## Si DB (three C back bonds) with the DB atom replaced by P near the interface of SiO₂ on the (0001) and (000-1) faces of 4H-SiC, 0.8 Å into the 4H-SiC from interface 1, the Si face, (0001), of 4H-SiC against SiO2
r2SCAN results
remark: one site in one model; shallow levels aren't counted
favored charge state with the Fermi energy at the 4H-SiC VBM: 1 e
q at E_F = E_CBM (4H-SiC): 0.00 e